Calculated properties

Within r2SCAN+D3(BJ)-ATM, the (100) surface of ZnAlNO (space group Pca21) (13.7 Å film) is found to have a VBM depth below vacuum of 5.66 eV.

Within r²SCAN, Pt(Co) in Zr6CoSi2 (space group No. 157) (1 in every 6 substituted) is found to have an a of 7.517 Å, a lattice constant c of 3.556 Å, an average nearest-neighbor distance at the 6-coordinate dopant site of 2.702 Å and a volumetric strain based on volume per atom of 0.739 %.